DFT results

With HSEsol, we obtain for the (0001) face of Co₃Fe₄ in R-3m (t_film = 5.7 Å) a calculated band gap of 0.00 eV.
With PBEsol+DMFT, we obtain for a neutral Se-on-V antisite (site 2 of 3) in V5Se8 in C2/m (26-atom cell) a largest lasting moment of a d shell in the paramagnet of 1.855 μB and a largest instantaneous moment of a d shell of 2.385 μB.
With r2SCAN+D3(BJ), we obtain for an isolated sheet of gallium monochloride in C2/m (3-layer slab) a cleavage energy of 0.20 J/m2.
Calculations on TiZr₂HfO₈ in C222 with rMS-RPBEl yield a calculated band gap of 3.26 eV.